| Crystal | Symmetry | System | Functional | Remark | Result |
|---|---|---|---|---|---|
| MgMn3STe3 | Amm2 | - | PET-OMat-S (machine-learned potential) | not the ground state; without LO-TO splitting | ω_max(Γ) 266 cm-1 |
| Zn8S3Se5 | R3m | - | HSE06 hybrid DFT | - | calculated smallest direct gap 2.434 eV |
| MnZn3Te4 | P-42m | under biaxial strain of -1.6% in the (110) plane | PET-OMat-S+D3(BJ) (machine-learned potential) | - | highest Γ-point phonon frequency of the simulation cell 217.8 cm-1; ΔE vs. the undeformed cell 3.406 meV atom⁻¹; average in-plane stress (σ_xx + σ_yy)/2 (tensile > 0) -1.225 GPa |
| Zr2Ta2Cu | I4/mmm | - | GGA-PBEsol | without LO-TO splitting | ω_max(Γ) 190 cm-1 |
| CaMg3Se4 | Cm | [010] axis strained uniaxially by -3.6% | r2SCAN meta-GGA | - | ΔE vs. the undeformed cell 4.850 meV atom⁻¹; uniaxial stress (+ tensile, − compressive) -1.555 GPa |
| Ca2Pd2CoNiP4 | C222 | - | r2SCAN meta-GGA | - | V/N 15.4 Å³/atom |
| CaNb2O6 | C2/m | - | HSEsol | - | m_e* 1.13 m₀ |
| Sc3ZnGa3Ge2 | P-62m | - | MACE-MPA-0 (machine-learned potential) | - | V/N 18.0 Å³/atom |
| Cs6AgAuO2 | P-6m2 | - | r2SCAN meta-GGA | - | highest Γ-point phonon frequency of the simulation cell 317.8 cm-1; energy relative to the composition-weighted average of Cs3AuO and Cs3AgO in their P63/mmc forms 1.452 meV atom⁻¹ |
| digallium pentatelluride | I4/m | [001] axis strained uniaxially by -2.4% | GGA-PBEsol | - | static ε_r 25.4 |
| LiScPtSn | F-43m | under biaxial strain of +2% in the (001) plane | PBEsol on HSE06 bands + SOC | - | electron mobility averaged over all directions at 300 K 26.15 cm2/V·s; directionally averaged electron mobility in the plane of the applied strain at T = 300 K 33.30 cm2/V·s; μ_n (300 K, normal to strain plane) 11.85 cm2/V·s; hole mobility μ_h at 300 K (averaged over directions) 159.8 cm2/V·s; mean in-plane hole mobility at 300 K (plane of strain) 158.6 cm2/V·s; hole mobility perpendicular to the strained plane at 300 K 162.3 cm2/V·s |
| TaV5W2 | I4/mmm | - | HISS | - | density of electronic states g(E) within roughly 0.2 eV on either side of the Fermi level 1.030 states/eV per atom |